Relaxed structures from a DFT study of interstitial O at the threading screw (c-type) dislocation in GaN (P63mc)

They can include metastable forms and reference structures, such as a clean host or a free molecule. Learned potentials proposed many of the starting structures, and made any amorphous part.

The defect in the dipole's cell (Ga336N336O), relaxed in r2SCAN:
673
Lattice="17.5781 -19.2567 2.5678 20.6375 19.2567 -2.5087 0 0 10.3674" pbc="T T T"
N 15.368 13.308 -1.409
N 16.965 10.535 -1.346
N 23.313 10.563 -1.301
N 24.892 13.33 -1.292
N 20.137 10.555 -1.246
N 18.537 13.319 -1.199
N 21.716 13.326 -1.165
N 20.103 16.088 -0.956
N 23.285 16.094 -0.994
Ga 13.753 8.688 -0.924
Ga 26.522 8.732 -0.877
Ga 15.341 11.456 -0.813
Ga 15.345 5.945 -0.661
Ga 24.926 5.985 -0.662
Ga 16.94 8.703 -0.688
Ga 23.329 8.729 -0.662
Ga 24.923 11.479 -0.729
Ga 20.133 8.721 -0.598
Ga 18.531 11.464 -0.626
Ga 21.728 11.472 -0.599
Ga 16.919 14.217 -0.591
Ga 18.54 5.964 -0.507
Ga 21.73 5.984 -0.504
Ga 20.118 14.215 -0.468
Ga 23.316 14.223 -0.512
N 4.246 3.237 -0.253
Ga 16.953 3.211 -0.325
Ga 20.141 3.227 -0.271
Ga 23.319 3.255 -0.327
Ga 18.498 16.959 -0.253
Ga 21.694 16.965 -0.23
Ga 12.196 0.46 0.02
Ga 15.383 0.465 -0.007
Ga 18.562 0.47 0.009
Ga 21.722 0.484 0.023
Ga 24.829 0.532 0.008
N 32.811 3.225 0.014
N 7.493 3.224 0.056
N 9.261 0.385 0.233
Ga 2.631 2.286 0.229
Ga 23.385 -2.268 0.384
Ga 5.826 2.283 0.351
Ga 34.46 2.261 0.387
N 28.206 -3.32 0.493
Ga 13.825 -2.283 0.483
N 9.052 5.941 0.498
N 31.234 5.978 0.489
Ga 26.589 -2.259 0.593
Ga 31.255 2.332 0.72
N 29.572 3.246 0.674
N 10.62 8.693 0.689
N 29.657 8.737 0.746
Ga 24.985 -5.027 0.775
N 8.945 -3.145 0.776
N 10.738 3.207 0.805
N 7.428 -5.923 0.921
Ga 12.244 -5.021 0.91
Ga 10.633 -2.243 0.938
Ga 9.049 2.381 0.87
Ga 7.393 5.026 0.87
Ga 32.88 5.039 0.864
N 12.222 5.936 0.967
N 28.061 5.98 0.951
N 13.794 8.688 1.031
Ga 10.651 -7.766 1.146
Ga 26.557 -7.816 1.073
N 31.318 -3.131 1.104
Ga 8.986 7.771 1.145
N 26.484 8.738 1.078
N 15.39 11.439 1.14
Ga 28.136 -5.084 1.182
N 24.897 11.499 1.226
N 5.809 -3.164 1.314
Ga 29.713 5.055 1.337
N 15.373 5.915 1.296
N 24.899 5.965 1.293
N 16.964 8.686 1.265
N 23.312 8.726 1.292
N 18.551 11.467 1.327
Ga 29.745 -7.812 1.434
Ga 9.062 -4.982 1.364
Ga 29.633 -2.107 1.429
N 13.8 3.132 1.436
N 26.488 3.195 1.367
Ga 10.583 5.018 1.387
N 18.551 5.933 1.447
N 20.137 8.709 1.356
N 21.723 11.483 1.354
N 16.973 14.231 1.363
N 23.306 14.254 1.442
Ga 7.477 -7.767 1.503
N 34.495 -3.158 1.497
N 21.728 5.952 1.45
Ga 12.164 7.779 1.53
N 20.135 14.239 1.485
N 16.972 3.163 1.632
N 23.329 3.193 1.63
Ga 28.113 7.818 1.56
Ga 13.758 10.529 1.635
Ga 31.299 -5.018 1.65
N 7.159 -0.373 1.661
N 20.151 3.181 1.685
Ga 26.521 10.573 1.722
N 18.546 16.998 1.7
N 21.71 17.003 1.724
Ga 5.873 -5.029 1.785
N 1.016 -0.408 1.849
N 4.159 -0.391 1.803
N 28.226 0.469 1.844
Ga 26.522 5.075 1.839
Ga 15.347 7.778 1.834
Ga 15.365 13.257 1.817
Ga 7.393 -2.253 1.888
N 36.055 -0.405 1.914
N 32.847 -0.34 1.854
N 15.412 0.392 1.949
Ga 28.12 2.373 1.927
Ga 13.752 5.023 1.865
Ga 24.927 7.82 1.858
Ga 16.949 10.526 1.882
Ga 23.33 10.564 1.928
Ga 24.925 13.322 1.936
N 12.249 0.286 1.975
N 18.586 0.418 1.964
N 21.768 0.429 1.98
N 24.959 0.433 1.972
Ga 18.543 7.791 1.995
Ga 21.735 7.81 2.005
Ga 20.136 10.55 1.984
Ga 18.536 13.291 2.028
Ga 32.863 -2.274 2.11
Ga 12.229 2.216 2.052
Ga 16.949 5.039 2.097
Ga 23.333 5.068 2.098
Ga 21.729 13.305 2.064
N 18.608 -16.023 2.249
Ga 4.243 -2.28 2.185
N 29.511 -0.206 2.167
N 2.617 2.35 2.185
Ga 20.143 5.053 2.167
Ga 23.318 16.058 2.232
N 15.394 -16.027 2.306
N 17.018 -2.337 2.28
N 20.211 -2.326 2.264
N 23.417 -2.318 2.344
Ga 8.803 0.34 2.307
Ga 15.38 2.286 2.317
Ga 24.933 2.327 2.31
N 5.802 2.377 2.3
N 34.444 2.353 2.344
Ga 20.122 16.043 2.271
N 13.837 -2.363 2.434
Ga 18.562 2.299 2.4
Ga 21.748 2.312 2.405
N 17.002 -13.288 2.504
N 20.212 -13.286 2.509
N 18.616 -5.071 2.485
N 21.816 -5.063 2.532
N 18.61 -10.548 2.606
N 17.013 -7.811 2.631
N 20.215 -7.807 2.615
N 15.421 -5.08 2.586
N 26.659 -2.315 2.578
Ga 2.596 0.46 2.586
Ga 5.713 0.472 2.582
N 13.795 -13.283 2.66
N 23.424 -13.295 2.688
N 15.406 -10.548 2.687
N 21.817 -10.548 2.681
N 25.018 -5.048 2.733
Ga 17.004 -0.454 2.702
Ga 20.18 -0.446 2.707
Ga 23.364 -0.431 2.739
Ga 34.468 0.447 2.679
Ga 37.648 0.453 2.662
Ga 31.33 0.572 2.701
N 31.237 2.464 2.679
Ga 17.014 -16.974 2.8
N 13.815 -7.813 2.798
N 23.417 -7.802 2.751
Ga 13.845 -0.46 2.753
Ga 26.561 -0.411 2.769
N 8.963 2.266 2.826
N 7.421 5.054 2.823
N 32.854 5.096 2.817
N 25.015 -10.561 2.912
N 12.203 -10.532 2.917
N 12.233 -5.09 2.862
N 10.678 -2.423 2.898
N 26.601 -7.813 3.03
Ga 18.619 -3.201 2.979
Ga 21.809 -3.19 3.015
Ga 4.201 3.209 2.973
Ga 15.421 -14.225 3.129
Ga 18.608 -14.221 3.059
Ga 21.792 -14.224 3.145
N 10.61 -7.768 3.103
N 28.205 -5.087 3.14
Ga 15.445 -3.21 3.068
Ga 10.716 -0.536 3.105
N 9.032 7.759 3.102
Ga 17.019 -11.469 3.239
Ga 20.204 -11.466 3.238
Ga 17.031 -5.959 3.205
Ga 20.213 -5.951 3.181
Ga 25.017 -3.162 3.177
Ga 32.893 3.219 3.241
Ga 15.434 -8.716 3.344
Ga 18.617 -8.711 3.256
Ga 21.801 -8.708 3.32
Ga 23.398 -5.942 3.305
N 9.009 -4.99 3.325
Ga 7.376 3.175 3.269
N 10.628 4.965 3.349
N 29.633 5.059 3.297
Ga 13.833 -11.462 3.394
Ga 23.384 -11.473 3.4
N 29.789 -7.813 3.391
Ga 13.855 -5.971 3.386
Ga 12.303 -3.239 3.365
N 29.934 -2.454 3.442
Ga 24.974 -8.721 3.534
N 7.433 -7.751 3.46
N 12.206 7.744 3.488
N 28.068 7.808 3.516
Ga 12.242 -8.698 3.575
Ga 26.558 -5.964 3.602
N 31.414 -5.089 3.596
N 13.795 10.519 3.591
Ga 10.655 -11.453 3.692
Ga 10.656 -5.93 3.729
N 5.843 -4.979 3.743
Ga 28.212 -3.243 3.661
Ga 8.979 5.919 3.723
Ga 31.297 5.96 3.717
N 26.487 10.571 3.677
N 7.427 -2.173 3.846
N 13.798 4.981 3.822
N 26.46 5.058 3.795
N 15.38 7.757 3.789
N 24.895 7.811 3.813
N 16.97 10.529 3.835
N 15.387 13.289 3.769
Ga 9.064 -8.687 3.908
Ga 28.152 -8.723 3.86
N 27.954 2.301 3.871
Ga 29.626 3.248 3.927
N 18.556 7.777 3.948
Ga 10.574 8.691 3.916
N 20.139 10.553 3.938
N 23.312 10.566 3.883
N 24.893 13.331 3.892
Ga 29.752 -5.979 4.017
Ga 9.079 -3.164 3.98
N 12.243 2.173 3.997
Ga 10.566 3.133 3.998
N 21.725 7.798 3.958
Ga 29.704 8.729 3.974
N 18.546 13.312 3.983
N 21.72 13.325 4.019
Ga 7.477 -5.926 4.148
N 4.252 -2.233 4.141
N 32.996 -2.245 4.057
N 16.969 5.009 4.051
N 20.141 5.028 4.121
N 23.306 5.046 4.051
Ga 29.722 -0.698 4.155
Ga 12.155 5.925 4.194
Ga 28.104 5.989 4.181
N 20.114 16.084 4.227
N 23.289 16.094 4.189
Ga 31.398 -3.3 4.332
N 15.384 2.244 4.271
N 24.876 2.296 4.262
Ga 13.751 8.691 4.259
Ga 26.519 8.737 4.307
N 18.56 2.264 4.354
N 21.728 2.278 4.359
Ga 15.348 11.446 4.37
Ga 5.893 -3.175 4.539
N 2.642 0.5 4.538
N 5.846 0.532 4.514
Ga 15.345 5.945 4.523
Ga 24.918 5.998 4.524
Ga 16.942 8.699 4.495
Ga 23.326 8.733 4.523
Ga 24.923 11.481 4.454
N 34.501 0.492 4.632
N 37.673 0.494 4.615
Ga 26.495 3.277 4.617
Ga 20.133 8.719 4.586
Ga 18.534 11.459 4.557
Ga 21.728 11.473 4.585
Ga 16.931 14.206 4.592
Ga 34.515 -3.224 4.721
N 13.777 -0.51 4.709
N 16.978 -0.491 4.656
N 20.158 -0.482 4.661
N 23.313 -0.476 4.691
N 26.398 -0.473 4.726
N 31.319 0.435 4.658
Ga 13.743 3.196 4.659
Ga 18.54 5.963 4.676
Ga 21.729 5.982 4.68
Ga 20.123 14.213 4.716
Ga 23.318 14.223 4.672
N 17.004 -16.915 4.756
N 18.603 -3.226 4.934
Ga 7.504 -0.405 4.9
N 4.247 3.237 4.93
Ga 16.953 3.211 4.859
Ga 20.141 3.226 4.913
Ga 23.318 3.249 4.857
Ga 18.514 16.954 4.93
N 18.604 -14.175 5.013
N 15.395 -3.231 5.024
N 21.809 -3.223 4.971
Ga 4.255 -0.45 5.036
Ga 28.001 0.515 4.956
Ga 21.7 16.964 4.953
N 15.407 -14.176 5.084
N 21.8 -14.17 5.098
N 20.215 -5.964 5.135
N 25.023 -3.218 5.142
Ga 1.055 -0.462 5.077
Ga 32.9 -0.499 5.055
Ga 36.086 -0.474 5.135
N 10.463 -0.407 5.086
N 17.008 -11.44 5.192
N 20.209 -11.439 5.191
N 18.612 -8.702 5.209
N 17.008 -5.965 5.159
Ga 12.197 0.46 5.203
Ga 15.384 0.465 5.177
Ga 18.567 0.47 5.192
Ga 21.735 0.483 5.206
Ga 24.875 0.518 5.193
N 7.493 3.224 5.24
N 32.826 3.227 5.197
N 13.808 -11.434 5.348
N 15.407 -8.701 5.298
N 21.816 -8.706 5.274
N 13.798 -5.96 5.342
N 23.422 -5.966 5.262
N 12.167 -3.205 5.329
N 23.409 -11.455 5.353
N 9.262 0.385 5.417
Ga 2.632 2.286 5.413
Ga 15.42 -16.057 5.532
Ga 18.602 -16.05 5.477
N 12.201 -8.696 5.532
N 25.013 -8.728 5.489
Ga 17.01 -2.284 5.509
Ga 20.199 -2.28 5.491
Ga 5.826 2.283 5.534
N 10.61 -11.452 5.649
N 26.614 -5.975 5.558
N 28.235 -3.205 5.626
Ga 23.389 -2.267 5.567
Ga 34.468 2.262 5.569
Ga 17.016 -13.3 5.733
Ga 20.195 -13.296 5.738
N 10.591 -5.931 5.689
Ga 18.615 -5.034 5.715
Ga 13.826 -2.283 5.666
N 9.051 5.94 5.682
N 31.235 5.97 5.675
Ga 18.611 -10.543 5.836
N 28.2 -8.738 5.817
Ga 20.208 -7.787 5.845
Ga 15.429 -5.036 5.816
Ga 21.802 -5.03 5.761
Ga 26.569 -2.247 5.801
Ga 31.269 2.249 5.809
Ga 13.841 -13.29 5.888
Ga 23.377 -13.307 5.915
Ga 15.429 -10.541 5.917
Ga 21.795 -10.544 5.91
N 9.021 -8.693 5.864
Ga 17.023 -7.788 5.862
N 29.595 3.215 5.865
N 10.619 8.688 5.872
N 29.658 8.734 5.93
Ga 13.836 -7.786 6.029
Ga 23.393 -7.789 5.98
N 29.799 -5.965 5.973
Ga 24.983 -5.022 5.961
N 8.946 -3.144 5.96
N 10.738 3.206 5.989
Ga 32.879 5.028 6.045
Ga 24.978 -10.562 6.139
Ga 12.243 -10.536 6.145
N 7.429 -5.922 6.105
Ga 12.245 -5.02 6.094
Ga 10.633 -2.243 6.121
Ga 9.049 2.38 6.054
Ga 7.392 5.025 6.053
N 28.071 5.967 6.136
N 12.222 5.935 6.151
N 13.794 8.684 6.214
Ga 10.652 -7.764 6.33
Ga 26.566 -7.798 6.257
N 31.419 -3.187 6.255
Ga 8.985 7.769 6.328
N 26.488 8.733 6.262
N 15.399 11.419 6.323
Ga 28.147 -5.025 6.36
N 16.968 8.678 6.449
N 24.899 11.498 6.41
Ga 9.062 -4.981 6.548
N 5.811 -3.163 6.498
Ga 29.721 5.026 6.521
N 15.373 5.913 6.479
N 24.91 5.954 6.481
N 20.139 8.707 6.54
N 23.316 8.721 6.477
N 18.554 11.463 6.511
N 21.725 11.481 6.539
N 16.976 14.222 6.547
Ga 29.742 -7.8 6.617
Ga 29.726 -2.284 6.611
N 13.8 3.131 6.62
N 26.511 3.169 6.578
Ga 10.582 5.017 6.571
N 18.553 5.93 6.631
N 21.731 5.95 6.634
N 23.306 14.253 6.626
Ga 7.477 -7.765 6.687
N 34.522 -3.171 6.681
Ga 12.164 7.777 6.714
Ga 28.117 7.808 6.742
N 20.136 14.238 6.669
Ga 31.334 -5.042 6.839
N 7.16 -0.373 6.845
N 16.972 3.162 6.816
N 23.332 3.187 6.813
Ga 13.758 10.524 6.818
N 28.241 0.339 6.946
N 20.154 3.179 6.869
Ga 26.522 10.569 6.905
N 18.542 16.996 6.884
N 21.708 17.002 6.908
Ga 5.874 -5.029 6.968
N 1.023 -0.41 7.032
N 4.162 -0.391 6.987
N 32.911 -0.376 7.029
Ga 13.752 5.022 7.049
Ga 26.537 5.059 7.026
Ga 15.348 7.775 7.017
Ga 24.932 7.813 7.042
Ga 15.38 13.229 7.009
Ga 7.395 -2.253 7.071
N 36.076 -0.411 7.095
N 15.413 0.392 7.133
N 18.587 0.418 7.148
Ga 28.144 2.274 7.055
Ga 16.954 10.517 7.068
Ga 23.333 10.562 7.112
Ga 24.926 13.32 7.12
N 29.543 -0.316 7.205
N 12.249 0.285 7.159
N 21.772 0.427 7.163
N 24.972 0.419 7.154
Ga 12.229 2.215 7.236
Ga 18.546 7.787 7.18
Ga 21.737 7.807 7.189
Ga 20.138 10.548 7.168
Ga 18.54 13.287 7.213
Ga 21.73 13.304 7.248
Ga 32.9 -2.304 7.302
Ga 16.95 5.038 7.281
Ga 23.337 5.063 7.281
N 18.611 -16.022 7.432
Ga 4.246 -2.28 7.369
N 20.211 -2.327 7.447
N 2.618 2.349 7.369
Ga 20.145 5.051 7.351
Ga 23.317 16.058 7.417
N 15.401 -16.025 7.49
N 17.018 -2.338 7.463
N 23.417 -2.325 7.526
Ga 8.804 0.34 7.491
Ga 15.381 2.285 7.501
Ga 24.935 2.315 7.49
N 34.452 2.345 7.531
N 5.803 2.377 7.484
Ga 20.121 16.043 7.456
N 13.837 -2.363 7.618
Ga 18.563 2.299 7.584
Ga 21.75 2.309 7.59
N 17.003 -13.287 7.687
N 20.212 -13.286 7.692
N 18.616 -5.071 7.669
N 21.814 -5.065 7.715
N 13.795 -13.284 7.845
N 18.61 -10.548 7.789
N 17.013 -7.811 7.815
N 20.214 -7.808 7.799
N 15.42 -5.08 7.769
N 26.655 -2.344 7.781
Ga 2.6 0.46 7.77
Ga 5.715 0.472 7.766
Ga 37.66 0.452 7.846
Ga 31.461 0.611 7.826
N 31.254 2.464 7.816
N 23.424 -13.297 7.872
N 15.406 -10.549 7.871
N 21.815 -10.549 7.865
N 23.414 -7.806 7.934
N 25.011 -5.059 7.917
Ga 13.845 -0.461 7.937
Ga 17.005 -0.454 7.885
Ga 20.181 -0.447 7.89
Ga 23.366 -0.436 7.92
Ga 34.504 0.44 7.867
Ga 17.018 -16.974 7.983
N 13.814 -7.814 7.982
N 12.233 -5.09 8.046
Ga 26.562 -0.44 7.963
N 8.963 2.265 8.01
N 7.421 5.053 8.007
N 32.857 5.093 8.002
N 25.014 -10.564 8.094
N 12.202 -10.534 8.101
N 10.678 -2.423 8.082
Ga 18.609 -14.221 8.242
N 26.598 -7.822 8.21
Ga 18.619 -3.202 8.163
Ga 21.808 -3.192 8.199
Ga 4.201 3.209 8.157
Ga 15.422 -14.224 8.312
Ga 21.792 -14.224 8.328
N 10.61 -7.769 8.287
N 28.193 -5.095 8.31
Ga 15.445 -3.21 8.252
Ga 10.716 -0.537 8.289
N 9.03 7.755 8.286
Ga 17.019 -11.469 8.422
Ga 20.203 -11.467 8.422
Ga 18.616 -8.712 8.44
Ga 17.03 -5.959 8.388
Ga 20.212 -5.952 8.365
Ga 25.01 -3.177 8.371
Ga 32.895 3.218 8.416
Ga 15.433 -8.716 8.528
Ga 21.798 -8.71 8.504
Ga 23.393 -5.947 8.491
N 9.01 -4.991 8.509
Ga 12.303 -3.24 8.549
N 29.976 -2.672 8.505
Ga 7.376 3.174 8.453
N 10.628 4.963 8.533
N 29.636 5.028 8.481
Ga 13.832 -11.463 8.577
Ga 23.383 -11.475 8.583
N 7.434 -7.753 8.644
N 29.785 -7.823 8.571
Ga 13.855 -5.972 8.57
Ga 24.972 -8.725 8.716
N 12.207 7.742 8.672
N 28.07 7.797 8.699
Ga 12.241 -8.7 8.759
Ga 26.556 -5.974 8.782
N 31.434 -5.145 8.789
N 13.798 10.513 8.774
Ga 10.654 -11.461 8.875
Ga 10.655 -5.93 8.913
N 5.843 -4.98 8.926
Ga 28.212 -3.26 8.914
Ga 8.979 5.917 8.906
Ga 31.295 5.952 8.898
N 26.487 10.566 8.861
Ga 28.149 -8.729 9.044
N 7.427 -2.173 9.03
Ga 30.023 -0.878 9.042
N 28 2.184 9.041
N 13.799 4.98 9.006
N 26.477 5.029 8.981
N 15.382 7.756 8.973
N 24.901 7.8 8.997
Ga 9.064 -8.69 9.092
Ga 29.65 3.207 9.092
N 18.555 7.78 9.132
N 21.726 7.799 9.142
Ga 10.573 8.685 9.1
Ga 29.744 -5.99 9.195
Ga 9.078 -3.164 9.164
N 12.243 2.172 9.181
Ga 10.565 3.132 9.182
N 16.97 5.009 9.235
N 23.307 5.047 9.233
Ga 29.704 8.725 9.157
Ga 7.477 -5.927 9.332
N 32.977 -2.274 9.256
N 4.251 -2.233 9.324
N 20.142 5.029 9.304
N 24.872 2.299 9.438
Ga 12.155 5.924 9.378
Ga 28.112 5.977 9.365
N 15.384 2.244 9.455
N 18.559 2.265 9.538
N 21.728 2.279 9.543
Ga 31.412 -3.376 9.551
Ga 5.893 -3.175 9.723
N 2.64 0.5 9.723
N 5.845 0.533 9.698
N 16.975 -0.492 9.84
N 20.15 -0.483 9.843
N 31.296 0.395 9.762
N 34.486 0.484 9.82
N 37.667 0.492 9.8
Ga 13.743 3.196 9.843
Ga 26.517 3.242 9.777
N 17.008 -16.916 9.94
Ga 34.516 -3.231 9.908
N 13.775 -0.51 9.893
N 23.289 -0.481 9.871
N 26.339 -0.445 9.901
N 18.601 -3.227 10.118
Ga 7.503 -0.405 10.084
N 18.605 -14.175 10.197
N 15.393 -3.232 10.208
N 21.805 -3.224 10.156
O 28.755 -1.028 10.221
Ga 4.254 -0.45 10.22
N 15.408 -14.177 10.267
N 21.799 -14.171 10.281
N 17.007 -5.966 10.343
N 20.213 -5.965 10.319
N 25.013 -3.222 10.329
Ga 1.052 -0.462 10.262
Ga 32.883 -0.5 10.253
Ga 36.08 -0.476 10.325
N 10.463 -0.408 10.27
Ga 27.894 0.571 10.264
N 17.007 -11.44 10.376
N 20.208 -11.44 10.375
N 18.611 -8.703 10.393
N 23.418 -5.969 10.447
N 23.407 -11.459 10.536
N 13.808 -11.435 10.532
N 15.407 -8.701 10.482
N 21.814 -8.708 10.458
N 13.797 -5.961 10.526
N 12.167 -3.205 10.512
Ga 15.424 -16.057 10.716
Ga 18.604 -16.05 10.661
N 12.2 -8.698 10.715
N 25.006 -8.74 10.672
N 26.597 -6.009 10.738
Ga 17.009 -2.285 10.692
Ga 20.196 -2.28 10.675
N 10.608 -11.46 10.832
Ga 17.016 -13.3 10.916
Ga 20.196 -13.297 10.921
N 10.59 -5.932 10.872
Ga 18.614 -5.035 10.899
Ga 21.801 -5.031 10.944
Ga 18.61 -10.543 11.02
N 9.02 -8.696 11.048
N 28.198 -8.746 11.002
Ga 17.022 -7.789 11.045
Ga 20.207 -7.788 11.029
Ga 15.428 -5.037 11
Ga 13.842 -13.29 11.07
Ga 23.376 -13.309 11.098
Ga 15.429 -10.541 11.101
Ga 21.794 -10.546 11.094
Ga 13.835 -7.787 11.212
Ga 23.392 -7.791 11.163
N 29.797 -5.99 11.152
Ga 24.975 -10.569 11.323
Ga 12.241 -10.539 11.327
